We ran a collision-limit estimate on r2SCAN-D4//PBE0-D3(BJ) on the gas-phase reaction SiH2 → SiH + H (remark: not checked against measurements) and found that its log10 of an upper bound on the high-pressure rate constant in s⁻¹ at 200 °C is -18.1, its log10 of an upper bound on the high-pressure rate constant in s⁻¹ at 300 °C is -12.1 and its log10 of an upper bound on the high-pressure rate constant in s⁻¹ at 400 °C is -7.9. We ran rev-vdW-DF2 on a van der Waals bilayer of WSSe in AbA BcB registry with the Se sides of its two Se-W-S layers facing each other (sites lettered from the bottom, anions in capitals) (remark: not checked against measurements; sensitive to the choice of valence shells) and found that its interlayer distance between facing atomic planes is 3.238 Å.